PBEsol gives the (11-20) surface of HgZnS2 (space group P3m1) (5.9 Å film) a surface formation energy of 0.30 J/m^2.
rigid-ion Morse (force field) predicts that MgSc2GeO6(010) (space group No. 14) (8.0-Å-thick slab) has a surface formation energy of 1.83 J/m^2.
PBEsol predicts that L10 CoPt(110) (space group No. 123) (9.4-Å-thick slab) has a surface formation energy of 2.59 J/m^2.
PBE gives ScHfRu2(110) (space group No. 123) (9.1-Å-thick slab) a surface formation energy of 2.19 J/m^2.
r²SCAN+rVV10 predicts that MoO2(001) (space group No. 227) (4.1-Å-thick slab) (remark: doubtful: it includes the strain energy of another functional's geometry) has a surface formation energy of 0.56 J/m^2.
PET-OMAD-S (machine-learned potential) predicts that wurtzite CdSe(10-10) (space group No. 186) (11.2-Å-thick slab) has a surface formation energy of 0.30 J/m^2.
PBE gives ordered Sn0.5Ge0.5O2(100) (space group No. 31) (7.7-Å-thick slab) a surface formation energy of 1.63 J/m^2.
PET-OMat-S (machine-learned potential) predicts that BaAsBr(010) (space group No. 9) (9.8-Å-thick slab) (remark: doubtful: the cells may differ in a second way, such as a distortion that only some of them made, so their differences needn't come from the stated change) has a surface formation energy of -0.24 J/m^2.
CHGNet 0.3.0 (machine-learned potential) predicts that NdRh2Si2(100) (space group No. 139) (8.0-Å-thick slab) has a surface formation energy of 0.96 J/m^2.
PET-OMat-S (machine-learned potential) predicts that TaSiC2(11-20) (space group No. 160) (6.4-Å-thick slab) has a surface formation energy of 1.88 J/m^2.
PBEsol predicts that wurtzite HgTe(10-10) (12.0-Å-thick slab) has a surface formation energy of 0.15 J/m^2.
CHGNet 0.3.0 (machine-learned potential) predicts that the (100) surface of NbO2 (space group C2/m) (6.2 Å film) has a surface formation energy of 0.93 J/m^2.
LAK gives HgZnSeTe(11-20) (space group No. 156) (4.3-Å-thick slab) (remark: doubtful: it includes the strain energy of another functional's geometry) a surface formation energy of 0.17 J/m^2.
PBE gives ordered Ga0.6Al0.4P(010) (space group No. 8) (7.7-Å-thick slab) (remark: doubtful: it includes the strain energy of another functional's geometry) a surface formation energy of 0.79 J/m^2.
r²SCAN+rVV10 predicts that TiNbSi4(110) (space group No. 22) (6.3-Å-thick slab) (remark: doubtful: it includes the strain energy of another functional's geometry) has a surface formation energy of 2.70 J/m^2.
In experiments on Zr (α (hcp), P63/mmc), the mean surface energy is 1.9 J/m². r²SCAN gives the (0001) surface of alpha-Zr (space group P63/mmc) (7.8 Å film) (remark: doubtful: it includes the strain energy of another functional's geometry) a surface formation energy of 1.80 J/m^2.
PET-OMat-S+D3(BJ) (machine-learned potential) gives KSbSe2(001) (space group No. 13) (18.8-Å-thick slab) a surface formation energy of 0.29 J/m^2.
LDA predicts that the (110) surface of zinc-blende CdS (space group F-43m) (12.5 Å film) (remark: doubtful: it includes the strain energy of another functional's geometry) has a surface formation energy of 0.53 J/m^2.
LDA predicts that the (100) surface of TaSiAs (space group P4/nmm) (3.5 Å film) (remark: doubtful: it includes the strain energy of another functional's geometry) has a surface formation energy of 1.86 J/m^2.
PBEsol predicts that the (100) surface of PdSeS (space group Pca21) (8.5 Å film) has a surface formation energy of 0.70 J/m^2.
MACE-MPA-0+D3(BJ) (machine-learned potential) predicts that α-Ga2O3(0001) (9.0-Å-thick slab) has a surface formation energy of 1.36 J/m^2.
SevenNet-0 (machine-learned potential) gives the (11-20) surface of AlBAsSb (space group R3m) (5.8 Å film) a surface formation energy of 0.15 J/m^2.
PBE predicts that Pb5S2Se2Te(11-20) (space group No. 166) (8.6-Å-thick slab) (remark: doubtful: it includes the strain energy of another functional's geometry) has a surface formation energy of 0.24 J/m^2.
PBEsol gives the (100) surface of Pb2SnSe2Te (space group Imm2) (8.7 Å film) a surface formation energy of 0.29 J/m^2.
r²SCAN+SOC predicts that the (100) surface of HfTaNbC3 (space group Imm2) (9.5 Å film) (remark: doubtful: it includes the strain energy of another functional's geometry) has a surface formation energy of 3.53 J/m^2.
WC gives RuCoSi2(110) (space group No. 123) (4.1-Å-thick slab) (remark: doubtful: it includes the strain energy of another functional's geometry) a surface formation energy of 1.67 J/m^2.
PBE gives the (11-20) surface of rhombohedral BiAlO3 (space group R3c) (10.8 Å film) a surface formation energy of 1.08 J/m^2.
SevenNet-0 (machine-learned potential) gives MoP(11-20) (space group No. 187) (9.6-Å-thick slab) a surface formation energy of 1.49 J/m^2.
PBE predicts that Heusler MnCo2Si(110) (space group No. 225) (7.8-Å-thick slab) (remark: doubtful: it includes the strain energy of another functional's geometry) has a surface formation energy of 2.11 J/m^2.
LDA predicts that ordered AlP0.5As0.5(11-20) (space group No. 160) (6.0-Å-thick slab) (remark: doubtful: it includes the strain energy of another functional's geometry) has a surface formation energy of 1.02 J/m^2.
PBEsol gives the (010) surface of W3Mo2 (space group Fmmm) (8.9 Å film) a surface formation energy of 3.41 J/m^2.
PET-OMat-S (machine-learned potential) predicts that the (010) surface of Au2Ag (space group Immm) (4.1 Å film) has a surface formation energy of 0.88 J/m^2.